r2SCAN meta-GGA run on bcc Mo(001)/C (6.7 atoms/nm²)/bcc Mo(001) interface, lower layer first, close-packed rows parallel (remark: an idealized interface; a lower electronic state may exist) finished: Bader charge of interlayer C, averaged over atoms = -1.57 e, smallest distance between an carbon atom and any molybdenum atom = 2.01 Å